DFT results

compound; space group; theory; lattice constant a [Å]; lattice parameter b [Å]; c [Å]; density ρ [g/cm^3]; average nearest-neighbour interatomic distance [Å]; shortest Fe nearest-neighbour distance [Å]
Fe1 Mo2; Fmmm; DFT-PBE; 3.147; 4.274; 12.87; 9.508; 2.604; 2.604